HSE06 on r2SCAN geometries predicts that an extra Rh atom in hydrogenated amorphous silicon carbonitride (SiCN:H) with 21% H (charge -1, Fermi level at mid-gap, mean over cells' lowest sites) (remark: not checked against measurements; the glass is a bond-switching model; the guest binds to a flaw of the glass in some cells) has an incorporation energy relative to an isolated Rh atom of -5.49 eV.
DFT-r2SCAN gives Ca diffusing by the vacancy mechanism in tantalum(IV) carbide (space group Fm-3m) (substitutional on the Ta site, paired with V_Ta) (remark: this method missed its lab check; a saddle isn't fully relaxed) an activation energy of diffusion at a fixed vacancy concentration of 5.54 eV.
harmonic transition-state theory on RPBE//rev-vdW-DF2 predicts that CH3CH2OH* → CH3CHOH* + H* on Mo(110) precovered with 2.9 (CH3)3CN/nm² (slab area 1.75 × 10⁻¹⁴ cm² per cell) has a 300 °C reverse rate constant per site at unit coverages, log10(k/s⁻¹) of 4.2.
DFT-r2SCAN gives a Zn atom (bonded to 4 O; 3.49 Å from the defect) at an O vacancy holding one H (charge +1; as H on metal; the missing O was bonded to 1 Ga and 2 Zn; nearest metals Ga at 1.7 Å, Zn at 2.0 Å, Zn at 2.1 Å, Ga at 3.0 Å and Zn at 3.4 Å) in amorphous gallium-zinc oxide (1:2 Ga:Zn) (remark: not checked against measurements; a learned potential made the glass; without the cell's charged background, about 0.2 eV higher per unit of positive charge; with the core hole its sign may differ) a Zn 1s binding energy shift in the initial-state approximation, relative to the Zn mean in the pristine film of -0.10 eV and an initial-state Zn 1s core-level binding energy shift relative to the same atom in the defect-free structure of 0.20 eV.
HSE06 ΔSCF on HSE06+D3(BJ) geometries gives an O atom (bonded to 2 Hf at 1.92 to 1.96 Å with an angle of 137°; 4.7 Å from the defect's centre; 6.6 Å into the amorphous HfO2 from the other interface) at an O vacancy (charge 0; 5.2 Å into the amorphous HfO2 from the interface) in a stack of single-layer WS2 with an amorphous HfO2 overlayer (remark: atoms' shifts narrowly missed their lab check; one small model of the interface) a XPS binding-energy shift of O 1s from the same atom's defect-free value of -0.02 eV.
transition-state theory on r2SCAN+rVV10 predicts that the ligand transfer O* + COCl2 → O-COCl* + Cl*, which hands Cl to a top Sn atom (originally bonded to 5 O) on bare rutile-phase SnO2(110) slab (periodic surface cell, 1.29 nm² in area) (remark: not checked against measurements; sensitive to the slab's thickness) has a lg k from the beginning of the path, k in s⁻¹, at 150 °C of 10.2, a lg k from the beginning of the path, k in s⁻¹, at 250 °C of 10.5 and a lg k from the beginning of the path, k in s⁻¹, at 350 °C of 10.7.
LDA on r2SCAN+rVV10 geometries predicts that free-standing wz-ZnO(10-10) (bulk space group P6_3mc, thickness of 6 cation layers) (1 Ca_Zn in a bare 2×1 cell of 34 Å², dopants in the innermost layers) (remark: not checked against measurements) has a solution energy (taking up rock-salt CaO and giving off wurtzite ZnO) of 0.472 eV per Ca and a magnitude of the change in the vacuum-level step ΔE_vac due to doping of 0.14 eV.
r2SCAN+rVV10 gives the etch step (*Si)3CH + CH3(g) → (*Si)3C• + CH4(g) (CH3• taking H) on hydrogen-terminated 4H-SiC(000-1) with one C-H bond per top-layer C atom (simulation box with 0.98 nm² in-plane area) (remark: on the hexagonally stacked one of this polytype's two terraces; charges from the smooth valence density) a net Bader charge on the H atom involved in the reaction at the transition state of 0.15 e.